| Compound | Space group | Case | Theory | Remark | Result |
|---|---|---|---|---|---|
| a-Ta2O5 with OH coverage of 4.7 nm⁻² | - | O atom (in C4H13N2OTi; bonded to H and Ti; donating an H bond to O) of the adsorbed product of the step O-Ti(NMe2)3* + H2O → O-Ti(NMe2)2(OH)* + HNMe2 (earlier: Ti(NMe2)4 binds at O-H and loses NMe2 as HNMe2), coverage 0.79 per nm² | PBEsol ΔSCF on r2SCAN+rVV10 geometries | not checked against measurements; one small patch, and a learned potential made the glass; the surface is metastable, as it has a lower form; the product may have lower forms | O 1s chemical shift referenced to the oxygen atom bonded to 2 H in the free H2O molecule -4.18 eV |
| pre-reaction complex of the gas-phase protolysis RuCl4 + CH3CH(CH3)OH → Ru(CH3CH(CH3)O)Cl3 + HCl | - | singlet | PBE0-D3(BJ)//ωB97X-D3(BJ) | not checked against measurements; a ground state's spin is unsure | enthalpy at 298 K with respect to the infinitely separated reactants -65.0 kJ mol⁻¹ |
| SiO2 on Si3N4 | - | added Se atom (bonded to 2 Si at 2.16 to 2.31 Å with an angle of 95°; 4.2 Å into the amorphous Si3N4 from the interface) at an N dangling bond (backed by two Si) with Se in place of the N (charge +1; spin moment 1 μB; 4.2 Å into the amorphous Si3N4 from the interface) in a stack | HSE06 | one small model of the interface | ground-state intrinsic atomic orbital (IAO) charge on the selenium atom 0.09 e |
| monoclinic HfO2 | P21/c | Al on Hf's site next to In on Hf's site, charge -1, spin 1/2, about C1 symmetry, nucleus: In with 6 O at 2.09 to 2.37 Å, part of the defect, 2.66 Å from the atom with the most spin | DD-PBE0 on HSE06 geometries | this charge is never the stable one; the isotropic part lacks core polarization | A_iso(¹¹⁵In) -48.1 MHz; ¹¹⁵In dipolar hyperfine coupling T (A∥ = A_iso + 2T) 3.65 MHz |
| α-cristobalite SiO2(101) surface with 4.9 single silanol groups/nm² | - | reaction Mg-O-H* + GaMe3 → Mg-O-GaMe2* + CH4 (next cycle's ligand exchange; following O-H* + MgCp2 → O-Mg(C5H5)* + CpH and then O-Mg(C5H5)* + H2O → O-Mg(OH)* + CpH; the grafted Mg is bonded to two O and one OH of the surface), 1.63 nm² cell | r2SCAN+rVV10 | not checked against measurements; the starting surface has a lower form | binding energy of the reactant to the surface (negative if bound) -1.31 eV; final-state energy with the by-product desorbed, referenced to the isolated reactants -1.24 eV; ΔE_rxn from separated reactants to products still adsorbed on the surface -1.35 eV; desorption energy E_des of the gaseous product 0.11 eV |
| bare bixbyite In2O3(111) | - | band of the Mo-Cl stretch of Cl bonded to Mo (one mode per cell) at the reacting site after the step MoO2Cl2 → MoO2Cl* + Cl*, 1.8 nm² cell | PBEsol | not checked against measurements; other bonds also changed, which the equation doesn't show; the product may have lower forms; rough, from few k-points | per-cell infrared absorption intensity summed over x and y in the surface plane 0.2 km/mol |
| InP | - | P self-interstitial, net spin 1 μB at charge 0 and 0 μB at charge -1 | DD-r2SCAN | such barriers missed their lab check, and real ones can be far lower | classical thermal barrier for electron capture from the 1D configuration-coordinate model, starting charge state 0 0.06 eV; Marcus barrier height for electron trapping at the defect with charge 0 0.02 eV; Marcus barrier for hole capture in charge state -1 0.79 eV |
| GaAl3P4 | P-43m | Pt on Ga's site, an ordered alloy | r2SCAN | this charge state isn't settled | nearest-neighbour Pt–P distance, charge state +1 2.33 Å; magnitude of the Pt displacement from its lattice site for defect charge +1 0.13 Å; nearest-neighbour Pt–P distance, charge state 0 2.37 Å; magnitude of the Pt displacement from its lattice site for defect charge 0 0.00 Å; nearest-neighbour Pt–P distance, charge state -1 2.35 Å; magnitude of the Pt displacement from its lattice site for defect charge -1 0.14 Å |
| Pd2Al3 | P-3m1 | interstitial N next to a vacancy of Al, vacancy on the 1a Al site | LAK + defect scattering theory | not checked against measurements; only metastable, as the same atoms are lower as a pair | average residual resistivity per at.% over crystal directions, dilute limit 42.8 μΩ cm per at.% |
| CO adsorbed on Si-terminated TaSi2(10-12) precovered with 5.9 O per nm² | - | 1.53 nm² cell | r2SCAN+rVV10//rev-vdW-DF2 | the same calculation in rev-vdW-DF2 missed its lab check on clean surfaces; the surface itself rearranges | adsorption energy (negative values indicate binding) -1.60 eV; adsorption energy relative to that on the clean surface (positive = destabilized) -0.10 eV |
| ordered Sc0.125Al0.875N | Cm, monoclinic | Br dopant on a N site, an ordered alloy, on the 2a site with 4 Al neighbours at a mean 1.94 Å, with the pure elements as reservoirs | HSE06 | not checked against measurements | formation energy ΔE_f with the Fermi level at the center of the bandgap 3.25 eV; stable charge state q at midgap E_F 2 e; defect formation energy ΔH_D,q (q = +2, E_F = E_V) -2.10 eV; defect formation energy ΔH_D,q (q = 0, E_F = E_V) 7.91 eV |
| MgO | - | N–vacancy complex (N_{O}–Vac_{Mg}), charge 0, spin 1/2, about Cs symmetry, nucleus: Mg with 5 O at 2.03 to 2.16 Å and 1 N at 2.21 Å, 2.21 Å from the atom with the most spin, mean of 2 alike | PBEsol on HSE06 geometries | this charge is never the stable one | ²⁵Mg quadrupolar coupling constant C_Q 3.01 MHz; local spin population from Voronoi analysis -0.001 electrons |
| cubic Y2O3 | Ia-3 | Al on Y's site next to interstitial H, charge 0, spin 1/2, on the Y site with 6 O at a mean 2.28 Å, about C1 symmetry, nucleus: O with 4 Y at 2.24 to 2.30 Å and 1 H at 2.45 Å, 2.45 Å from the atom with the most spin | r2SCAN on HSE06 geometries | this charge is never the stable one; in a test radical the isotropic part was over 25% off the all-electron value | Fermi contact hyperfine coupling a_iso of ¹⁷O -10.2 MHz; A_dip(¹⁷O) (A∥ = A_iso + 2A_dip) -5.64 MHz |
| GaAs | - | Zr dopant on a Ga site, charge 0, spin 1/2, about D2 symmetry, nucleus: Ga with 4 As at 2.44 to 2.46 Å, 4.06 Å from the atom with the most spin, mean of 4 alike | PBEsol on HSE06 geometries | the isotropic part lacks core polarization | A_iso(⁶⁹Ga) 183 MHz; anisotropic part (A∥ − a_iso)/2 of the ⁶⁹Ga hyperfine interaction 2.87 MHz |
| initially clean Rh(100) after adsorption of 20.9 F atoms per nm² | - | 1.15 nm² cell | r2SCAN+rVV10 | a rebuilt layer, which a real surface needn't reach; its electronic state is in doubt; r2SCAN+rVV10's magnetism here may be an artefact | avg. Bader partial charge prior to modification, surface Rh binding 2 added F -0.04 e; mean atoms-in-molecules (AIM) Bader charge after the modification for surface Rh having 2 added F in its coordination shell 0.48 e; mean Rh–Rh back-bond length before modification, for back bonds that stay intact, surface Rh bonded to 2 of the added F 2.648 Å; mean interatomic distance along intact Rh–Rh back bonds in the modified surface, for surface Rh binding 2 added F 2.686 Å |
| clean monoclinic ZrO2(-111) surface | - | C atom (bonded to 3 H and N; C-N 1.46 Å) of intact adsorbed Hf(NMe2)4, coverage 0.75 per nm² | r2SCAN ΔSCF on r2SCAN+rVV10 geometries | not checked against measurements | C 1s CLS referenced to C bonded to 3 H and N in free Hf(NMe2)4, average of 8 like atoms -0.24 eV; initial-state part of the C 1s shift relative to C bonded to 3 H and N in gaseous Hf(NMe2)4, a mean over 8 such atoms 1.18 eV; ΔBE_final(C 1s) vs. gas-phase TDMAHf, C with 3 H and N neighbours, mean over 8 such atoms -1.42 eV |
| HCl(ad) → Cl(ad) + H(ad) on the Si-terminated CoSi2(111) slab pre-dosed with 5.4 N per nm² | - | 1.12 nm² cell | optB88-vdW//rev-vdW-DF2 | the same calculation in rev-vdW-DF2 missed its lab check on clean surfaces' barriers; the surface itself rearranges; the layer rearranges into a lower form than its reference; counts from the reactant's rearranged layer; may include a further rebuilding of the surface; the layer is metastable | reverse activation energy relative to the separately adsorbed products 1.25 eV |
| short-circuited W(110)/Pca2_1-ZrO2(001)/W(110) heterostructure | - | 10 cation planes thick, bcc W strained to fit the film, abrupt single-domain model, polarization counted from cubic fluorite | RPBE on r2SCAN+rVV10 geometries | the same calculation in r2SCAN+rVV10 missed its lab check; includes any change in the interface's bonding | change in electron Schottky barrier height on polarization reversal (P away from minus toward the electrode) -0.28 eV |
| hydroxylated β-Ga2O3(010) (5.8 nm⁻² terminal OH, 5.8 nm⁻² bridging OH) | - | etch step *Ga + *OH + HBr(g) → *Ga-Br + H2O(g) (HBr turning OH into H2O), 1.37 nm² cell | r2SCAN+rVV10 | the saddle covers only a later part of the step; so low a frequency is only rough | lower bound for the imaginary wavenumber at the transition state 49 cm⁻¹ |
| amorphous indium zinc oxide with an atomic In:Zn ratio of 1:1 | - | O atom (neighbours In at 2.06 Å (which has 5 O), In at 2.08 Å (5 O), In at 2.17 Å (4 O); 2.54 Å from the defect) at interstitial H (charge -1; as H on metal; nearest metals In at 1.9 Å, Zn at 2.0 Å, In at 2.2 Å, In at 3.0 Å and In at 3.4 Å) | r2SCAN ΔSCF | not checked against measurements; a learned potential made the glass; usually not the lowest form at this charge; includes a lasting rearrangement of the glass; without the cell's charged background, about 0.2 eV higher per unit of positive charge | ΔBE(O 1s) relative to the O mean in the defect-free film -0.35 eV |
| Mo2C | Pbcn, orthorhombic | ζ-Fe2N-type structure, axes a < c < b, in tension along [010], other stresses relaxed | r2SCAN | past the first instability in r2SCAN | lateral strain in the [100] direction at 12.5% elongation -3.9 %; lateral strain in the [100] direction at 15% elongation -4.6 %; lateral strain in the [100] direction at 17.5% elongation -5.4 %; lateral strain in the [100] direction at 20% elongation -6.1 % |
| reaction TiCpCl3* → TiCpCl2* + Cl* on Al-terminated γ-TiAl(110) precovered with 7.3 CH3 per nm² | - | 1.37 nm² cell | r2SCAN+rVV10//rev-vdW-DF2 | the same calculation in rev-vdW-DF2 missed its lab check on clean surfaces' barriers; the surface itself rearranges; the energy of spin polarization is rev-vdW-DF2's; counts from the reactant's rearranged layer; the slab's lower magnetic state isn't used; the clean surface's value is doubtful | ΔΔE_TS (covered − clean, each vs. gas phase) 0.98 eV |
| amorphous 3:1:1 indium-gallium-zinc oxide | - | Ga atom (with a share of the trapped electrons; neighbours O at 1.84, 1.84 and 1.89 Å; nearest metal In at 2.74 Å; 1.67 Å from the defect) at an O vacancy with one H 3.6 Å away (charge -1; as H on metal; the missing O was bonded to 3 In; the metals nearest to the vacant site are Ga at 1.7 Å, In at 1.7 Å, In at 2.3 Å, In at 3.1 Å and In at 3.1 Å) | HSE06 ΔSCF on r2SCAN geometries | not checked against measurements; a learned potential made the glass; it may ionize in a larger cell; metals trap two of the electrons, and in HSE06 such forms are almost never as stable as charge +1; without the cell's charged background, about 0.2 eV higher per unit of positive charge | ΔBE(Ga 2p) relative to the Ga mean in the defect-free film -0.71 eV |
| C in place of Si at the coincidence-lattice heterointerface of C54 TiSi2(001) and body-centred cubic Ta(110) | - | substituting for Si 0.3 Å from the interface plane, one solute atom per 1.18 nm², matched at 6:15 surface cells, rotated by 10.7°, Ta strained by 1.6% and 0.2%, with a the shortest axis and c the longest | r2SCAN | not checked against measurements; an idealized interface, with no sites tried inside the Ta; a lower, rearranged form isn't counted; the solute relaxes over 1 Å off that site | segregation energy from its most stable form, off the lattice sites beside an empty Si site, in bulk TiSi2 (negative if bound) -2.40 eV |
| hydroxylated anatase TiO2 (001) facet with 4.7 singly coordinated OH groups per nm² | - | O atom (in C4H13N2OTi; bonded to H and Ti; donating an H bond to O) of the adsorbed product of the step O-Ti(NMe2)3* + OH → O-Ti(NMe2)2(OH)* + NMe2 (earlier: Ti(NMe2)4 binds at O-H and loses NMe2 as HNMe2), coverage 0.78 per nm² | PBEsol ΔSCF on r2SCAN+rVV10 geometries | not checked against measurements; the real surface's full reconstruction is left out; the product may have lower forms | O 1s chemical shift referenced to the oxygen atom bonded to 2 H in the free H2O molecule -3.70 eV |
| MgF2 (110) surface | - | reaction Mg(THF)2* + 2 F* → Mg vacancy + MgF2(THF)2(g) at a top Mg atom (originally bonded to 5 F), 1.58 nm² cell | ωB97M-V//r2SCAN+rVV10 | not checked against measurements; a state may be metastable | E_des(etch product) 4.84 eV |
| WSe2 (2H polytype, P63/mmc) containing 3.2×10²⁰ Sb atoms per cm³ on 1% of its Se lattice sites | - | bulk layered crystal, periodic array of neutral dopants, at the undoped r2SCAN+rVV10 lattice, no spin-orbit coupling | r2SCAN on r2SCAN+rVV10 geometries | the same calculation in HSE06 missed its lab check; the sampled k-points may miss some valleys | m*_opt (undoped host + jellium, same hole concentration) 0.858 m₀; bare plasma frequency ω_p of the pristine host at equal hole density in a uniform neutralising background 0.720 eV |
| GaN (0001) face covered with adsorbed hydrogen | - | neutral As atom on N's site, H on three top atoms in four, 1.05 nm² cell | r2SCAN+rVV10 | includes a rearrangement of the surface | mean As-host bond length in the third subsurface layer 2.38 Å |
| bare Ru(0001) | - | band of the C-H stretch of CH2 bonded to C and two Ru (the lower in wavenumber of 2 such; 2 modes per cell) at the reacting site after the step Et* → CH2=CH2* + H* (earlier: Et is adsorbed alone), 1.0 nm² cell | r2SCAN+rVV10 | the product may have lower forms | d_avg of the bonds involved in the stretching mode 1.143 Å; longitudinal Cartesian force constant between the bonded atoms 19.4 eV/Å² |
| GaN | - | As–H complex (As_{N}–H_{i}), charge 0, spin 1/2, about Cs symmetry, nucleus: N with 4 Ga at 1.90 to 1.96 Å, 1.96 Å from the atom with the most spin, mean of 2 alike | HSE06 | this charge is never the stable one; the sign means little, as η is near 1 | e²Qq/h (¹⁴N) 0.87 MHz; η_EFG 0.95 |
| amorphous 4:1:1 indium-gallium-zinc oxide | - | O atom (of a hydroxyl; neighbours In at 2.28 Å (which has 6 O), In at 2.41 Å (6 O), In at 2.48 Å (6 O); H at 0.965 Å; 0.97 Å from the defect) at interstitial H (charge +1; as a hydroxyl; nearest metals In at 2.7 Å, Zn at 2.7 Å, Zn at 2.8 Å, In at 2.8 Å and In at 2.9 Å) | r2SCAN ΔSCF | a learned potential made the glass; without the cell's charged background, about 0.2 eV higher per unit of positive charge | ΔBE(O 1s) relative to the O mean in the defect-free film 1.62 eV |
| the reaction Ir(CH2CHCH2)3* + O* → Ir(CH2CHCH2)2(CH2CHCH)* + OH* on Ir(211) precovered with 7.7 O per nm² | - | 1.82 nm² cell | r2SCAN+rVV10//rev-vdW-DF2 | the same calculation in rev-vdW-DF2 missed its lab check on clean surfaces' barriers; a lower path, on which other bonds change too, may exist; it binds differently on the clean surface; the clean surface's cell may differ in width | ΔΔE_TS (covered − clean, each vs. gas phase) 3.56 eV |